r2SCAN meta-GGA predicts that Ti2Sn2Au3AgTe8 in No. 5 has a mean Ag–neighbor distance (4 nearest neighbors) of 2.811 Å and a mean Au–neighbor distance (4 nearest neighbors) of 2.767 Å.
SevenNet-l3i5 (machine-learned potential) predicts that a (0 1 0)-oriented surface of BiAgBaSe3 in No. 11 (film 4.3 angstroms in thickness) has an E_surf of 0.3 J/m2.
DFT-LDA predicts that the Ir_Rh defect in Rh3W in No. 194 (1 out of 18) (remark: doubtful: the average over energy may be far from the value at the Fermi level itself, and can even change the other way) has a density of electronic states g(E) within roughly 0.4 eV on either side of the Fermi level of 0.711 states/eV per atom.
HSE06 hybrid DFT predicts that a (1 1 0)-oriented surface of wurtzite-derived Mg2SbN3 (film 15.4 angstroms in thickness) has a calculated E_g^dir of 2.437 eV.
r2SCAN+rVV10 predicts that a (1 1 0)-oriented surface of Ba2PoMnO6 in No. 225 (film 11.6 angstroms in thickness) (remark: not the ground state) has an ionization potential (IP) of 4.5 eV.
DFT (PBEsol) gives a (1 0 0)-oriented surface of Cr2YbSi2 in No. 139 (film 5.6 angstroms in thickness) (remark: doubtful) a net magnetization of 0.5 μB/atom.
HSE06 hybrid DFT predicts that the (100) surface of IrAu2Zn5 in I4/mmm (4.0 Å film) (remark: doubtful: the cells may differ in a second way, such as a distortion that only some of them made, so their differences needn't come from the stated change) has a workfunction of 4.3 eV.
r2SCAN+D3(BJ) gives the V_S (q = 0) defect in SrH2S2 in No. 164 (45-atom supercell, referenced to the pure elements) an energy of formation of 2.4 eV.